DFT results

scalar-relativistic MP2 run on pair of neutral Y and Lu atoms in vacuum, lowest state found, E(AB) − E(A) − E(B) (remark: not checked against measurements) finished: potential energy of interaction with the atoms 2 Å apart = 2.020 eV, potential energy of interaction with the atoms 2.2 Å apart = 0.339 eV, potential energy of interaction with the atoms 2.4 Å apart = -0.100 eV
HSE06 on r2SCAN geometries run on amorphous oxide with a metal composition of In:Ga:Zn = 1:1:4, O atom (bonded to 1 In and 3 Zn at 1.97 to 2.17 Å), quenched structure 2, no defects (remark: such values missed their lab check; a learned potential made the glass) finished: nuclear quadrupole coupling constant C_Q of ¹⁷O = -1.17 MHz
transition-state theory on r2SCAN-D4//PBE0-D3(BJ) run on the gas-phase reaction GaMe2(NEtMe) → GaHMe2 + MeN=CHMe (remark: not checked against measurements) finished: log10 of the high-pressure-limit rate constant in s⁻¹ at 200 °C = -2.3, log10 of the high-pressure-limit rate constant in s⁻¹ at 300 °C = 0.4, log10 of the high-pressure-limit rate constant in s⁻¹ at 400 °C = 2.3
r2SCAN run on N on O's site in amorphous In-Ga-Zn oxide (In:Ga:Zn = 3:2:1), at an O site originally bonded to Ga at 1.84 Å, In at 2.08 Å, In at 2.11 Å (remark: a learned potential made the glass; not checked against measurements, and a related check on crystals missed; the RPA puts such levels lower in energy; one site in one model) finished: (+/−) CTL below the CBM = 0.23 eV
r2SCAN run on RuAl in Pm-3m, O-O pair (interstitial O), CsCl type structure, 108-site supercell, 2.83 Å apart, sharing no host neighbours, each O beside 2 Al (remark: not checked against measurements; the interaction reaches far, so further shells and periodic images may matter) finished: E_bind (> 0 attractive, < 0 repulsive) = -0.221 eV
PBE0-D3(BJ) run on gas-phase reaction NbOBr3 → NbOBr2 + Br (remark: not checked against measurements) finished: bond dissociation enthalpy at 298 K = 369.2 kJ mol⁻¹, ΔrS(298 K, 1 bar) = 151 J/(mol K)
r2SCAN+rVV10 run on polar orthorhombic (Pca21) Hf0.5Zr0.5O2 with Lu on 12.5% of the cation sites and Ta on 12.5% of the cation sites, stress-free, one quasi-random Hf12Zr12Lu4Ta4O64 cell finished: Q_Bader(Lu), mean = 2.22 e, Q_Bader(Hf), mean = 2.73 e, Q_Bader(Zr), mean = 2.69 e, Q_Bader(Ta), mean = 3.04 e, Q_Bader(O), mean = -1.34 e
CCSD(T)//ωB97X-D3(BJ) run on the gas-phase ion-pair formation e⁻ + WH4 → WH3⁺ (rearranged) + H⁻ + e⁻ (remark: not checked against measurements; a ground state's spin is unsure) finished: reaction threshold energy from thermochemistry at 0 K = 10.68 eV
r2SCAN+rVV10 run on substrate-free film of 12 cation planes cut parallel to (100) from a halite-type MgO crystal (Fm-3m), bare surfaces (remark: not checked against measurements) finished: mean bond length in cation plane 1 from each surface, averaged over both sides = 2.091 angstrom, mean bond length in cation plane 2 from each surface, averaged over both sides = 2.097 angstrom, mean bond length in cation plane 3 from each surface, averaged over both sides = 2.093 angstrom, mean bond length in cation plane 4 from each surface, averaged over both sides = 2.093 angstrom, mean bond length in cation plane 5 from each surface, averaged over both sides = 2.093 angstrom, mean bond length in cation plane 6 from each surface, averaged over both sides = 2.093 angstrom
ωB97M-V/SMD//B3LYP-D4 run on aqueous Si etch reaction in which water assisted by the F⁻ ion splits the Si-Si bond of the model cluster SiH(SiH3)2-SiH3, associative pathway, 3 additional explicit waters, etchant concentration 1 mol/L (remark: this method missed its lab check) finished: electronic energy of the reactant complex relative to the isolated reactants = -23.7 kJ mol⁻¹, electronic energy of the first transition structure (Si–O formation accompanied by 2 H transfers) measured from the reactants at infinite separation = 52.6 kJ mol⁻¹, electronic energy of formation of the first intermediate (adduct) from the isolated reactants = 42.3 kJ mol⁻¹, Eel(TS2, Si–Si breaking) − Eel(separated reactants) = 68.2 kJ mol⁻¹, electronic energy of the bond-cleaved second intermediate (new substituent at the center) measured from the reactants at infinite separation = 62.9 kJ mol⁻¹, electronic energy of TS3 (3 H transfers) relative to the separated reactants = 67.1 kJ mol⁻¹
r2SCAN run on fcc Cu(111) / melt-quenched Ta2ON (≈ 10 Å) / fcc Cu(111) trilayer, mean of 3 small samples, listed from the bottom up, close-packed rows parallel, the two leads twinned (remark: this method missed its lab check; a learned potential made the glass) finished: unrelaxed work of separation at the weakest rigid cut = 2.87 J/m2, relaxed work of separation at the weakest unrelaxed cut = 2.50 J/m2
transition-state theory on rev-vdW-DF2//r2SCAN+rVV10 run on bare Cu(111), reaction HfCp(NMe2)3 → C11H22HfN3* + H* (by C-H scission; HfCp(NMe2)3 = (cyclopentadienyl)tris(dimethylamido)hafnium) at a full inhibitor layer of butylamine (bound by BuNH2 → C4H10N* + ½ H2; 6.1 per nm²), less one molecule per cell,, 1.48 nm² cell, gas at 10 Pa (remark: not checked against measurements; a higher saddle may lie on the way; a product has no bond to the surface, and might desorb; a surface atom is drawn up, over an unknown barrier; an unconfirmed saddle; with estimated vibrations) finished: log10(k_−1/s⁻¹) for the reverse step at 250 °C = 8.8
HSE06 ΔSCF run on Ge(001)–SiO2 interface, Si atom (bonded to 4 O at 1.61 to 1.63 Å; 4.7 Å into the amorphous SiO2 from the interface) in a stack (remark: atoms' shifts narrowly missed their lab check; one small model of the interface; the frozen core made Si's shifts 12% too large in test molecules) finished: silicon 2p binding energy minus its average over the interior of the amorphous SiO2 layer = 0.24 eV
r2SCAN on r2SCAN+rVV10 geometries run on La substituting for Hf paired with an O vacancy at the 180° domain wall on (100) in polar orthorhombic (Pca2₁) Hf0.5Zr0.5O2, tetragonal distortion pattern retained, polar layers in registry, alternating cation planes along [001], q = +1, defect pair at fractional coordinates (0, 0, 0) and (0.25, -0.25, 0.25) of the nonpolar parent, 3-coordinate O site, 51 Å² of wall per pair, wall migration without oxygen leaving its cation tetrahedron (remark: not checked against measurements; depends on the cell's width) finished: activation energy for motion of an equal area of pristine domain wall = 0.292 eV
ωB97M-V/C-PCM//B3LYP-D4 run on the aqueous cleavage of the Si-Ge bond of Si(OH)3-GeH3 (a cluster model of SiGe) by HF2⁻, 3 further explicit waters, etchant at 1 mol/L, associative path (remark: this method missed its lab check; in ωB97M-V/SMD it lies below a neighboring minimum, so is no barrier from that side) finished: relative Gibbs energy of the third transition state (hydrogen transfer, 25 °C, separated reactants = 0) = 11.4 kJ mol⁻¹
LDA run on wurtzite Al0.67Sc0.33N with La on 16.7% of the cation sites, (0001) film at -1% biaxial strain, one quasi-random Al24Sc16La8N48 cell (remark: not checked against measurements) finished: lattice parameter a = 3.358 angstrom, c-axis lattice parameter = 5.143 angstrom